DFT results

With rev-vdW-DF2, we obtain for the reaction AlCpCl* → Al(Cp)* + Cl* on Al-terminated θ-CuAl2(001) (remark: this method puts whole depositions too far uphill) a reaction energy (each species adsorbed separately) of 0.16 eV. With r2SCAN+rVV10//rev-vdW-DF2, we obtain for CH2C(C)CO* → CH2CC* + CO* on Ru(10-15) (remark: not checked against measurements) a reaction energy (each species adsorbed separately) of -0.96 eV. With rev-vdW-DF2, we obtain for the decomposition of SiN(CH3)2* into N(CH3)2* and Si* over Ni/Si-terminated NiSi(111) (remark: not checked against measurements) a reaction energy (each species adsorbed separately) of -0.32 eV. With RPBE//rev-vdW-DF2, we obtain for the reaction Ti(NH2)CpCl3* → Ti(NH2)CpCl2* + Cl* on N/Ti-terminated TiN(100) (remark: this method puts whole depositions too far uphill) a reaction energy (each species adsorbed separately) of 0.24 eV. With RPBE//rev-vdW-DF2, we obtain for the conversion of adsorbed IrF6 and adsorbed AlI3 into adsorbed IrF5 and adsorbed AlFI3 on Al/Ir-terminated IrAl(110) (remark: this method puts whole depositions too far uphill; the surface itself rearranges; a bond is so stretched that an adsorbate may be little more than its pieces) a reaction energy (each species adsorbed separately) of -2.96 eV. Calculations on the reaction SiH3* → SiH2* + H* (decomposition of an adsorbed fragment; the group's H moves to a surface Si atom that is three or more bonds from its site, and its Si atom bonds to a surface Ge atom that is two bonds from its site) at the two atoms of one dimer (Si-SiH3 and Si-H) on otherwise adsorbate-free Si0.5Ge0.5(001) 2×1 surface, epitaxially strained to Si (−2.0%) (2.36 nm² surface cell) with rev-vdW-DF2//r2SCAN+rVV10 (remark: not checked against measurements; one random arrangement of the alloy; the reference surface relaxed to a lower form) yield a reaction energy (to the product, at the best site found) of -0.22 eV. With rev-vdW-DF2 on r2SCAN+rVV10 geometries, we obtain for the reaction Si-O + HF → Si-F + H-O of one molecule with one Si-O bond in amorphous Si4O5N2 network (3-bond average, typical sites) (remark: the same calculation in r2SCAN+rVV10 missed its lab check on reaction energies; a learned potential made the glass; at some sites the attacked bond doesn't fully break) a reaction energy (from the free gas and the empty glass, negative if favourable) of 0.42 eV. With r2SCAN+rVV10//rev-vdW-DF2, we obtain for the reaction Ti(C2H5)CpCl2* + H* → TiCpCl2* + C2H6* on Al-terminated γ-TiAl(110) (remark: this method puts whole depositions too far uphill; the energy of spin polarization is rev-vdW-DF2's; the slab's lower magnetic state isn't used) a reaction energy (each species adsorbed separately) of -0.75 eV. With r2SCAN+rVV10//rev-vdW-DF2, we obtain for SiO* dissociation to O* and Si* on the Al/Sc-terminated Al3Sc(111) surface (remark: not checked against measurements) a reaction energy (each species adsorbed separately) of -1.54 eV. Calculations on the dissociation of adsorbed SiH4 into adsorbed SiH3 and H on Cl-precovered Rh(111) (7.0 Cl atoms per nm²) (surface cell area 1.01 nm²) with r2SCAN+rVV10//rev-vdW-DF2 (remark: not checked against measurements; an adsorbed state may be short-lived; it may split as it lands; the slab's lower magnetic state isn't used) yield a reaction energy (each species adsorbed separately) of -0.21 eV. Calculations on the reaction SiH2Cl2(a) → SiHCl2(a) + H(a) on PtSi(011), Si termination, b < a < c axis convention with rev-vdW-DF2 (remark: not checked against measurements) yield a reaction energy (each species adsorbed separately) of -1.32 eV. With r2SCAN+rVV10//rev-vdW-DF2, we obtain for the reaction Mo((CH3)3CN)2* → Mo((CH3)3CN)* + (CH3)3CN* on Mo(111) (remark: this method puts whole depositions too far uphill) a reaction energy (each species adsorbed separately) of 0.76 eV. Calculations on the reaction Hf(NMe2)4 → Hf(NMe2)3* + NMe2* (Hf(NMe2)4 = tetrakis(dimethylamido)hafnium) at a full inhibitor layer of thiophene (bound by thiophene → C4H3S* + ½ H2; 4.7 per nm²), less one molecule per cell, on clean Cu(111) surface (1.48 nm² supercell) with rev-vdW-DF2//r2SCAN+rVV10 (remark: not checked against measurements; a surface atom is drawn up, over an unknown barrier; the inhibitors move aside, over an unknown barrier) yield a reaction energy (from the separated reactants to the adsorbed products) of 1.18 eV. Calculations on the reaction Ge2H6 → GeH2(GeH3)* + H* on Ge(100)-(2×1):H with one H per dimer atom (1.28 nm² supercell) with rev-vdW-DF2//r2SCAN+rVV10 (remark: not checked against measurements) yield a reaction energy (from the separated reactants to the adsorbed products) of -0.39 eV. With optB88-vdW//r2SCAN+rVV10, we obtain for the reaction Cl* + AsH3 → AsH2* + HCl on Si(100)-(2×1):Cl with one Cl per dimer atom (1.18 nm² supercell) (remark: not checked against measurements; the gaseous product is hardly bound there) a reaction energy (from the separated reactants to the adsorbed products) of 0.46 eV. Calculations on the reaction Mo((CH3)3CN)2(N(CH3)2)N* → Mo((CH3)3CN)2(N(CH3)2)* + N* on Mo/N-terminated β-Mo2N(001) with rev-vdW-DF2 (remark: this method puts whole depositions too far uphill; the program warned about an electronic state) yield a reaction energy (each species adsorbed separately) of -0.17 eV. With optB88-vdW//rev-vdW-DF2, we obtain for the reaction SiCl2CH3* → CH3* + SiCl2* on Si-terminated C54-TiSi2(111) (remark: not checked against measurements) a reaction energy (each species adsorbed separately) of 0.40 eV. With r2SCAN+rVV10//rev-vdW-DF2, we obtain for the reaction SiH2SiH2* → 2 SiH2* on Co/Si-terminated CoSi(100) precovered with 12.8 Si per nm² (surface cell area 1.17 nm²) (remark: not checked against measurements; the surface itself rearranges; the slab's lower magnetic state isn't used) a reaction energy (each species adsorbed separately) of 0.03 eV. Calculations on the reaction O-H* + MoCl5 → O-MoCl4* + HCl at a full inhibitor layer of butylphosphonic acid (bound by BuPO3H2 + OH* → PC4H10O3* + H2O; 3.4 per nm²), less one molecule per cell, on amorphous SiO2 with 4.1×10¹⁴ OH/cm² (1.45 nm² supercell) with optB88-vdW//r2SCAN+rVV10 (remark: not checked against measurements; one patch of a glass that a learned potential made; the slab has a lower form) yield a reaction energy (from the separated reactants to the adsorbed products) of -1.12 eV. Calculations on the reaction SiH2(g) + H* → SiH3* (insertion in a surface bond) at a surface Sn atom next to Ge on H-covered Ge(001)-2×1 (2.56 nm² cell) with r2SCAN+rVV10 (remark: not checked against measurements; a structure isn't fully relaxed) yield a reaction energy (from the separated reactants to the product) of -3.15 eV. Calculations on the reaction EtI → I* + C2H5* (EtI = iodoethane) on amorphous HfO2 with 6.7×10¹⁴ OH/cm² (1.19 nm² supercell) with r2SCAN+rVV10 (remark: not checked against measurements; one patch of a glass that a learned potential made) yield a reaction energy (from the separated reactants to the adsorbed products) of -1.41 eV. Calculations on the reaction SiCl3I* → SiCl2I* + Cl* on Si-terminated Mo3Si(110) with optB88-vdW//rev-vdW-DF2 (remark: not checked against measurements; an adsorbed state has a lower form, perhaps behind a barrier) yield a reaction energy (each species adsorbed separately) of -1.29 eV. Calculations on the bond-breaking step that turns adsorbed CH3C(CH)NCHCHNC(CH2)CH3 into adsorbed CH3C(CH)NCHCHNC(CH)CH3 plus hydrogen adatom on Al/Ni-terminated NiAl(110) with RPBE//rev-vdW-DF2 (remark: not checked against measurements) yield a reaction energy (each species adsorbed separately) of -0.30 eV. With rev-vdW-DF2, we obtain for the conversion of Ta(NH2)Cl* to Ta(HCl)(NH)* on N-terminated ε-TaN(10-11) (remark: this method puts whole depositions too far uphill) a reaction energy (each species adsorbed separately) of 2.42 eV.